First-principles data

RPBE run on B2 RhAl, (110) face finished: adsorption energy of C by RPBE = 3.39 eV, adsorption energy of CH3 by RPBE = 1.02 eV, adsorption energy of C less that of CH3 by RPBE = 2.38 eV
RPBE run on MgPt4Zn11 (space group P4/mmm, No. 123), (101) face, slab: large finished: adsorption energy of C by RPBE = 3.61 eV, adsorption energy of O by RPBE = -0.39 eV, adsorption energy of C less that of O by RPBE = 3.99 eV
RPBE run on IrIn31Sb32 (space group Cm, No. 8) (remark: +2.96 eV on another face) finished: adsorption energy of C by RPBE = 2.61 eV
RPBE run on Fe2NiSi (space group F-43m), (110) surface finished: adsorption energy of C by RPBE = 1.63 eV, adsorption energy of O by RPBE = -0.22 eV, adsorption energy of C less that of O by RPBE = 1.85 eV
RPBE run on L21 Ru2TaAl, (110) face, slab: large finished: adsorption energy of C by RPBE = 1.60 eV, adsorption energy of O by RPBE = -1.04 eV, adsorption energy of C less that of O by RPBE = 2.65 eV
RPBE run on TiTa6V12WS38 (space group P3, No. 143), (0001) face (remark: relaxed again into space group P-3) finished: adsorption energy of C by RPBE = 3.64 eV
RPBE run on Er2Pd6Be (space group Fm-3m, No. 225), (111) face finished: adsorption energy of C by RPBE = 3.68 eV, adsorption energy of CH3 by RPBE = 0.97 eV, adsorption energy of C less that of CH3 by RPBE = 2.71 eV
RPBE run on Pt2ZnAl (space group P4/mmm, No. 123), (102) face, slab: large finished: adsorption energy of C by RPBE = 3.64 eV, adsorption energy of O by RPBE = -0.06 eV, adsorption energy of C less that of O by RPBE = 3.71 eV
RPBE run on CoAlGe (space group Pnma), (101) surface, slab: large finished: adsorption energy of C by RPBE = 2.71 eV, adsorption energy of O by RPBE = -0.61 eV, adsorption energy of C less that of O by RPBE = 3.32 eV
RPBE run on Nb4O5 (space group P42/nmc), (201) surface finished: adsorption energy of C by RPBE = 0.23 eV
RPBE run on TiNi12In2Ga13 (space group F-43m), (110) surface (remark: relaxed again to a volume 8% larger than its try's) finished: adsorption energy of C by RPBE = 2.62 eV
RPBE run on Cu3AsSe2S2 (space group C2, No. 5) finished: adsorption energy of C by RPBE = 3.54 eV
RPBE run on Ni4B3 (space group Pnma), (013) surface finished: adsorption energy of C by RPBE = 2.27 eV
RPBE run on alpha-ThSi2 finished: adsorption energy of C by RPBE = 2.37 eV
RPBE run on ErCu4Ag (space group F-43m, No. 216), (111) face finished: adsorption energy of C by RPBE = 3.26 eV
RPBE run on AcCoC2 (space group Amm2, No. 38), (100) face finished: adsorption energy of C by RPBE = 2.57 eV, adsorption energy of CH3 by RPBE = 0.19 eV, adsorption energy of C less that of CH3 by RPBE = 2.38 eV
RPBE run on Ba7Ru8Ga24 (space group P4/mmm, No. 123), (001) face, slab: large finished: adsorption energy of C by RPBE = 2.71 eV, adsorption energy of O by RPBE = -1.05 eV, adsorption energy of C less that of O by RPBE = 3.76 eV
RPBE run on LuCoSi (space group Pnma, No. 62), (101) face finished: adsorption energy of C by RPBE = 2.02 eV
RPBE run on Co2Sn3Te3 (space group R-3, No. 148), (10-11) face finished: adsorption energy of C by RPBE = 3.78 eV, adsorption energy of CH3 by RPBE = 0.56 eV, adsorption energy of C less that of CH3 by RPBE = 3.23 eV
RPBE run on LiThCu4 (space group Cmmm, No. 65) finished: adsorption energy of C by RPBE = 1.13 eV
RPBE run on Ba8SiO6 (space group I4/mmm, No. 139), (001) face finished: adsorption energy of C by RPBE = 2.50 eV
RPBE run on HfNi10ZnAl8 (space group I4/m) (remark: +1.89 eV on another face) finished: adsorption energy of C by RPBE = 2.29 eV
RPBE run on FeCo2Ni2 (space group Cmmm, No. 65), (511) face finished: adsorption energy of C by RPBE = 2.28 eV, adsorption energy of O by RPBE = -0.12 eV, adsorption energy of C less that of O by RPBE = 2.39 eV
RPBE run on MnNi2Zn (space group Fm-3m), (110) surface, slab: large finished: adsorption energy of C by RPBE = 1.75 eV, adsorption energy of O by RPBE = -0.24 eV, adsorption energy of C less that of O by RPBE = 1.99 eV